First-principles data

monoclinic HfO$_2$, oxygen-site nitrogen, charge +2, at a 3-fold site of O, C1 symmetry, local vibrational mode: the only one, mainly a stretch of O-N
functional: DFT-r2SCAN
remark: its lab check passed, but had no case like this
isotope shift of the harmonic wavenumber (¹⁵N in place of ¹⁴N at the defect's N): -17.9 cm-1
isotope shift of the harmonic wavenumber (¹⁸O in place of ¹⁶O at an O 1.41 Å from the defect's N): -23.2 cm-1

magnesium-doped ZrO$_2$, antipolar orthorhombic phase (Pbca), 3.12% of cation sites doped, 1.56% of oxygen sites vacant as compensation, in-plane lattice fixed to the polar phase's (001) plane at 0% biaxial strain, most stable orientation of this phase, one Zr$_{31}$MgO$_{63}$ special quasirandom structure
functional: HSE06 on r2SCAN+rVV10 geometries
remark: not checked against measurements
theoretical band gap (counting any defect levels): 5.22 eV

clean (110) surface of molybdenum, reaction [C4H9O3P]H* + MoO2Cl2 → [C4H9O3P]MoO2Cl* + HCl at a full inhibitor layer of butylphosphonic acid (bound by BuPO3H2 → PC4H10O3* + ½ H2; 5.9 per nm²), less one molecule per cell,, cell footprint 1.54 nm², gas pressure set to 10 Pa
functional: transition-state theory on r2SCAN+rVV10
remark: not checked against measurements; from a constrained structure, not a true saddle; the adsorbed precursor is ionized, so this holds only at about one per cell; the reference layer relaxed to a lower form; with estimated vibrations
log10 of the net rate per site in s⁻¹, ignoring competing reactions (250 °C): -11.1
log10 of the net rate per site in s⁻¹, ignoring competing reactions (400 °C): -8.9
log10 of the net rate per site in s⁻¹, ignoring competing reactions (550 °C): -7.4

dimerized Si(100)-(2×1) with one terminal Si-F bond per dimer atom, etch step (*Si)2(*SiF)SiF + MeOH(g) → (*Si)2(*SiF)Si(OCH3) + HF(g) (MeOH replacing F), computational cell spanning 1.18 nm² in the surface plane
functional: HSE06-D3(BJ)//r2SCAN+rVV10 with a ωB97M-V cluster correction
remark: not checked against measurements
adsorption energy before reaction (negative if bound): -0.52 eV
reaction energy (from the separated reactants to the separated products): 0.12 eV
reaction energy (from the separated reactants to the adsorbed products, before desorption): -0.38 eV
desorption energy of the gaseous product: 0.51 eV

low-density non-crystalline InGaZnO$_4$ (mass density 5.24 g/cm³), Ga atom (bonded to 4 O at 1.82 to 1.88 Å), quenched, defect-free, sample ID 4
functional: DFT-r2SCAN
remark: such values missed their lab check; a learned potential made the glass
quadrupole coupling C_Q of ⁷¹Ga: 14.6 MHz
field-gradient asymmetry η: 0.68

P42/nmc-phase Hf$_{0.5}$Zr$_{0.5}$O$_2$ whose cation sites are 12.5% Al and whose O sites are 3.12% vacant, the vacancies compensating the dopant, in-plane lattice fixed to the polar phase's (111) plane at 0% biaxial strain, most stable orientation of this phase, one Hf$_{14}$Zr$_{14}$Al$_4$O$_{62}$ special quasirandom structure
functional: r2SCAN+rVV10
remark: the tetragonal cell is distorted, and is tetragonal only on average
effective coordination number of O: 3.1
mean bond length of O: 2.084 Å

SiF$_4$* dissociation to SiF$_3$* + F* over Si-precovered, Si-terminated tetragonal MoSi$_2$(112) (7.3 adatoms/nm²), 1.24 nm² of surface per periodic cell
functional: r2SCAN+rVV10//rev-vdW-DF2
remark: the same calculation in rev-vdW-DF2 missed its lab check on clean surfaces' barriers; the surface itself rearranges; the layer rearranges into a lower form than its reference; the search may have missed a lower arrangement of the layer
reverse activation barrier from the separately adsorbed products: 1.56 eV

RhCl(a) → Rh(a) + Cl(a) dissociation step on the Rh(211) facet
functional: rev-vdW-DF2
remark: this method missed its lab check
activation barrier from the adsorbed reactant: 0.23 eV